Simulation summary

Formula & System & Functional & Remark & Result \\
\hline
(100)-oriented Si$_{0.5}$Ge$_{0.5}$ with a bare surface (tilted dimers, p(2×2) superstructure) & surface Ge atom (bonded to 3 Si; level with the surface's top heavy atom) & HSE06 ΔSCF on r2SCAN+rVV10 geometries & one random arrangement of the alloy; a 3p hole stands in for the 3d one & E$_B$(Ge 3d5/2) (E$_{vac}$ = 0, calibrated to one experimental line) 33.39 eV; ΔE$_B$(Ge 3d5/2) relative to the substrate line -0.55 eV \\
bare Ge(100) in the p(2×2) buckled-dimer reconstruction & surface Ge atom (bonded to 3 Ge, and to Si of the adsorbate; 0.5 Å below the adsorbate-free surface's top heavy atom) beside reacted SiCl4 (split into Cl3Si (on Ge) and Cl (on Ge)), coverage 0.78 × 10¹⁴ cm⁻² & HSE06 ΔSCF on r2SCAN+rVV10 geometries & its lab check passed, but had no case like this; a 3p hole stands in for the 3d one; other products may be lower & Ge 3d5/2 binding energy (referenced to the vacuum level of the adsorbate-free surface, calibrated to one measured line) 33.98 eV; ΔE$_B$(Ge 3d5/2) relative to the substrate line 0.16 eV \\